We ran PBEsol ΔSCF on r2SCAN+rVV10 geometries on a surface O atom (bonded to 2 Al; accepting an H bond from N; 1.9 Å below the adsorbate-free surface's top heavy atom) beside reacted Ta(NMe2)5 (turned into C10H31N5Ta (with H from the slab, on O)) on OH-terminated amorphous Al$_{2}$O$_{3}$ (7.2 OH nm⁻²) (adsorption density 0.45 nm⁻²) (remark: its lab check passed, but had no case like this; one small patch, and a learned potential made the glass; the surface is metastable, as it has a lower form; other products may be lower) and found that its oxygen 1s ionisation energy referred to the adsorbate-free surface's vacuum level after calibration against a single measured line is 534.85 eV and its ΔBE(O 1s) vs. the substrate peak is -1.19 eV.
When an O atom (bonded to C, and to Si of the surface) of intact adsorbed acetic acid on SiO$_{2}$ (amorphous, dried, strained and exposed Si, free OH: 1.4/nm²) (adsorption density 0.69 nm⁻²) is calculated with r2SCAN ΔSCF on r2SCAN+rVV10 geometries (remark: its lab check passed, but had no case like this; one small patch, and a learned potential made the glass; the surface is metastable, as it has a lower form; at best metastable, as a reacted form is lower), the oxygen 1s ionisation energy referred to the adsorbate-free surface's vacuum level after calibration against a single measured line is 540.07 eV, the ΔBE(O 1s) vs. the substrate peak is 1.90 eV, the O 1s XPS shift due to initial-state effects, measured from the substrate's own peak is 1.87 eV and the core-hole screening contribution to the O 1s BE shift relative to the substrate signal is 0.03 eV.
We ran r2SCAN ΔSCF on r2SCAN+rVV10 geometries on a surface O atom (bonded to 2 H and Ga; donating 2 H bonds to O; level with the surface's top heavy atom; one of 3 alike) of GaN(0001) with OH (θ = 3/4) and H$_{2}$O (θ = 1/4) coadsorbed on separate top-layer Ga atoms (remark: its lab check passed, but had no case like this; the slab has an unscreened polarization field; the surface is metastable, as it has a lower form) and found that its binding energy E$_{b}$ of the oxygen 1s level with respect to the vacuum level on a scale anchored to one measured peak is 538.25 eV.
We ran r2SCAN ΔSCF on r2SCAN+rVV10 geometries on a surface O atom (bonded to 3 Mo, and to S of the adsorbate; 0.2 Å above the adsorbate-free surface's top heavy atom) beside reacted SF6 (split into F3S (on O) and 3 × F (on Mo)) on Mo(110), with half a layer of O in threefold hollows (2×1) (coverage 0.89 per nm²) (remark: its lab check passed, but had no case like this; other products may be lower) and found that its O 1s XPS peak position on a Fermi-referenced binding-energy scale calibrated with one measured line is 531.21 eV.
We ran PBEsol ΔSCF on r2SCAN+rVV10 geometries on a surface O atom (bonded to 2 H and Hf; donating 2 H bonds to O; 0.1 Å above the adsorbate-free surface's top heavy atom) beside reacted acetylacetone (enol) (split into C5H7O2 (on Hf) and H (on O)) on hydroxylated m-HfO$_{2}$($\bar{1}$11) slab with 2.3 singly coordinated and 2.3 bridge-bonded OH groups per nm² of surface (adsorption density 0.76 nm⁻²) (remark: its lab check passed, but had no case like this; other products may be lower) and found that its oxygen 1s ionisation energy referred to the adsorbate-free surface's vacuum level after calibration against a single measured line is 538.15 eV and its ΔBE(O 1s) vs. the substrate peak is 2.80 eV.
When an O atom (bonded to C, and to Ir of the surface) of intact adsorbed CoCp(CO)2 on pristine Ir(111) (adsorption density 0.98 nm⁻²) is calculated with RPBE ΔSCF on r2SCAN+rVV10 geometries (remark: its lab check passed, but had no case like this; partly dissociated, with a bond stretched by over 18%; at best metastable, as a reacted form is lower), the O 1s XPS peak position on a Fermi-referenced binding-energy scale calibrated with one measured line is 530.45 eV.
When a surface O atom (bonded to Ga, and to Hf of the adsorbate; 0.8 Å above the adsorbate-free surface's top heavy atom) beside the adsorbed product of the step HfCl4 → HfCl3* + Cl* on pristine (010) facet of β-phase Ga$_{2}$O$_{3}$ (adsorption density 0.73 nm⁻²) is calculated with PBEsol ΔSCF on r2SCAN+rVV10 geometries (remark: its lab check passed, but had no case like this; the surface is metastable, as it has a lower form; the product may have lower forms), the oxygen 1s ionisation energy referred to the adsorbate-free surface's vacuum level after calibration against a single measured line is 536.50 eV and the ΔBE(O 1s) vs. the substrate peak is 0.08 eV.
We ran PBEsol ΔSCF on r2SCAN+rVV10 geometries on an O atom (in O2; bonded to O, and to As and Ga of the surface) of reacted O3 (split into O2 (on As and Ga) and O (on Ga)) on bare, unpassivated (110) GaAs (adsorption density 0.74 nm⁻²) (remark: its lab check passed, but had no case like this; other products may be lower; less sure, as electrons probably drifted into a level that the hole pulls down) and found that its oxygen 1s ionisation energy referred to the adsorbate-free surface's vacuum level after calibration against a single measured line is 537.55 eV.
We ran r2SCAN ΔSCF on r2SCAN+rVV10 geometries on an O atom (bonded to H and C) of gaseous ethanol (EtOH) (free molecule) and found that its binding energy E$_{b}$ of the oxygen 1s level with respect to the vacuum level on a scale anchored to one measured peak is 538.76 eV, its O 1s XPS peak shift in binding energy, referenced to O with 2 bonded H neighbours in H$_{2}$O vapour is -1.13 eV, its O 1s binding-energy shift excluding final-state relaxation, relative to O coordinated to 2 H in gaseous H$_{2}$O is -0.18 eV and its final-state contribution to the O 1s core-level shift relative to O bonded to 2 H in gas-phase H$_{2}$O is -0.95 eV.
When an O atom (bonded to C and Si, and to Cu of the surface; one of 2 alike) of intact adsorbed Si(nPr)(OMe)3 on pristine Cu(111) (adsorption density 0.67 nm⁻²) is calculated with RPBE ΔSCF on r2SCAN+rVV10 geometries (remark: its lab check passed, but had no case like this), the O 1s XPS peak position on a Fermi-referenced binding-energy scale calibrated with one measured line is 532.75 eV.
We ran r2SCAN ΔSCF on an O atom (bonded to 1 Si at 1.61 Å and 1 W at 1.95 Å with an angle of 135°; 2.2 Å into the amorphous SiO2 from the electrode's outer plane) in a stack of W(110)–amorphous SiO$_{2}$–W(110) junction with O added at an areal density of 1.8 nm⁻² (remark: atoms' shifts narrowly missed their lab check; one small model of the interface; the stack has a lower, rebuilt form; the oxide's binding energies are probably too high) and found that its Fermi-level-referenced O 1s binding energy (calibrated with one measured line) is 530.95 eV.
When an O atom (bonded to C, and to Ti of the surface; accepting an H bond from O) of intact adsorbed acetylacetone (enol) on bare TiN(100) (coverage 0.86 per nm²) is calculated with RPBE ΔSCF on r2SCAN+rVV10 geometries (remark: its lab check passed, but had no case like this), the O 1s XPS peak position on a Fermi-referenced binding-energy scale calibrated with one measured line is 531.28 eV.
When a surface O atom (bonded to Si, and to Hf of the adsorbate; level with the adsorbate-free surface's top heavy atom) beside the adsorbed product of the step O-H* + HfCl4 → O-HfCl3* + HCl on 4H-SiC(0001), with one OH on each top Si atom (coverage 1.02 per nm²) is calculated with HSE06 ΔSCF on r2SCAN+rVV10 geometries (remark: its lab check passed, but had no case like this; an idealized termination; the product may have lower forms), the oxygen 1s ionisation energy referred to the adsorbate-free surface's vacuum level after calibration against a single measured line is 535.28 eV.
We ran r2SCAN ΔSCF on r2SCAN+rVV10 geometries on an O atom (in CO; bonded to C) of reacted COS (split into CO (on Ni) and S (on Al and Ni)) on bare, unpassivated (110) NiAl (adsorption density 1.08 nm⁻²) (remark: its lab check passed, but had no case like this; other products may be lower) and found that its O 1s XPS peak position on a Fermi-referenced binding-energy scale calibrated with one measured line is 532.38 eV.
We ran r2SCAN ΔSCF on r2SCAN+rVV10 geometries on an O atom (in OH; bonded to H, and to Si of the surface; accepting an H bond from O) of reacted H2O2 (split into 2 × OH (on Si)) on F-terminated Si(100)-(2×1) (one F per dimer atom) (adsorption density 0.85 nm⁻²) (remark: other products may be lower) and found that its oxygen 1s ionisation energy referred to the adsorbate-free surface's vacuum level after calibration against a single measured line is 539.27 eV.
When the mean line of the regular O atoms 3 to 5.5 Å from the metal in the amorphous SiO2 in a stack of amorphous SiO2 between Ru(0001) electrodes with 1.1 more O per nm² is calculated with r2SCAN ΔSCF (remark: one small model of the interface; the oxide's binding energies are probably too high), the Fermi-level-referenced O 1s binding energy (calibrated with one measured line) is 532.27 eV.
We ran PBEsol ΔSCF on r2SCAN+rVV10 geometries on a surface O atom (bonded to Mo of the adsorbate; 2.7 Å above the adsorbate-free surface's top heavy atom) beside the adsorbed product of the step MoO2Cl* → MoO2* + Cl* (earlier: MoO2Cl2 dissociates at its bond to Cl) on clean (10$\bar{1}$0) surface of wurtzite ZnO (adsorption density 0.75 nm⁻²) (remark: its lab check passed, but had no case like this; the product may have lower forms) and found that its oxygen 1s ionisation energy referred to the adsorbate-free surface's vacuum level after calibration against a single measured line is 535.58 eV and its ΔBE(O 1s) vs. the substrate peak is -0.04 eV.
We ran HSE06 ΔSCF on the mean line of the regular O atoms inside the amorphous SiO2 in a stack of SiO2 on Si0.75Ge0.25(110) strained to Si (remark: one small model of the interface) and found that its O 1s core-level binding energy with respect to the valence band maximum of Si$_{0.75}$Ge$_{0.25}$, calibrated against one experimental line is 532.33 eV.
When an O atom (bonded to 1 Si at 1.65 Å and 2 Hf at 2.12 to 2.35 Å; bonded to the added Si; 4.4 Å into the amorphous HfO2 from the electrode's outer plane) at Si on Hf's site (3.4 Å into the amorphous HfO2 from the electrode's outer plane) in a stack of metal-insulator-metal stack of amorphous HfO$_{2}$ and amorphous SiO$_{2}$ with TiN(001) electrodes (oxygen excess of 1.7 nm⁻²) is calculated with LAK ΔSCF on r2SCAN geometries (remark: atoms' shifts narrowly missed their lab check; one small model of the interface; includes a wider rearrangement of the stack; the oxide's binding energies are probably too high), the Fermi-level-referenced O 1s binding energy (calibrated with one measured line) is 531.98 eV.
We ran PBEsol ΔSCF on r2SCAN geometries on an O atom (bonded to 1 Al at 1.88 Å and 3 Mo at 2.06 to 2.17 Å; 1.2 Å outside the electrode's outer plane) in a stack of Mo(110)–amorphous Al$_{2}$O$_{3}$–Mo(110) junction with O added at an areal density of 6.2 nm⁻² (remark: atoms' shifts narrowly missed their lab check; one small model of the interface; the stack has a lower, rebuilt form; the oxide's binding energies are probably too high) and found that its Fermi-level-referenced O 1s binding energy (calibrated with one measured line) is 531.15 eV.
When the mean line of the regular O atoms inside the amorphous SiO2 in a stack of 4H-SiC(1$\bar{1}$00)/SiO$_{2}$ interface structure is calculated with HSE06 ΔSCF (remark: one small model of the interface), the O 1s binding energy relative to the 4H-SiC valence band maximum, calibrated to one measured line is 530.67 eV.
When an O atom (in CO; bonded to C) of reacted Mo(CO)6 (split into C5MoO5 (on W) and CO (on W)) on bare W(110) (coverage 0.88 per nm²) is calculated with RPBE ΔSCF on r2SCAN+rVV10 geometries (remark: its lab check passed, but had no case like this; other products may be lower), the O 1s XPS peak position on a Fermi-referenced binding-energy scale calibrated with one measured line is 530.96 eV.
When a surface O atom (bonded to 3 Ru, and to Al of the adsorbate; 0.2 Å above the adsorbate-free surface's top heavy atom) beside reacted AlHMe2 (split into CH4Al (on O and Ru) and CH3 (on Ru)) on Ru(0001)-p(2×2)-O (θ = 1/4, hcp sites) (adsorption density 0.99 nm⁻²) is calculated with r2SCAN ΔSCF on r2SCAN+rVV10 geometries (remark: its lab check passed, but had no case like this; other products may be lower), the O 1s XPS peak position on a Fermi-referenced binding-energy scale calibrated with one measured line is 530.62 eV.
When an O atom (bonded to Mo, and to Si of the surface; one of 2 alike) of intact adsorbed MoO2Cl2 on clean NiSi(010) (Pnma setting, b the shortest axis) (adsorption density 0.89 nm⁻²) is calculated with RPBE ΔSCF on r2SCAN+rVV10 geometries (remark: its lab check passed, but had no case like this; the thin slab distorts; the surface is metastable, as it has a lower form), the O 1s XPS peak position on a Fermi-referenced binding-energy scale calibrated with one measured line is 530.06 eV.